- α-quartz silicon dioxide (P3₂21, No. 154), B-for-Si substitution complexed with a N-for-O substitution, charge +1, spin 1/2, about C1 symmetry, nucleus: O with 2 Si at 1.60 to 1.64 Å, 2.88 Å from the atom with the most spin: r2SCAN on HSE06 geometries (remark: in a test radical the isotropic part was over 25% off the all-electron value) isotropic hyperfine interaction with the oxygen-17 nucleus -3.19 MHz, ¹⁷O axial hyperfine parameter b with A∥ = a + 2b -1.59 MHz
- monoclinic HfO2 (P21/c), interstitial N next to interstitial N, charge +1, spin 1/2, about C1 symmetry, nucleus: O with 1 N at 1.44 Å and 3 Hf at 2.13 to 2.33 Å, 2.17 Å from the atom with the most spin: PBEsol on HSE06 geometries (remark: this charge is never the stable one) isotropic hyperfine interaction with the oxygen-17 nucleus -9.70 MHz, ¹⁷O axial hyperfine parameter b with A∥ = a + 2b -19.4 MHz, electric quadrupole interaction constant eQV_zz/h of O-17 -11.3 MHz, ∫(ρ↑ − ρ↓) dV over the atom's Voronoi cell 0.102 electrons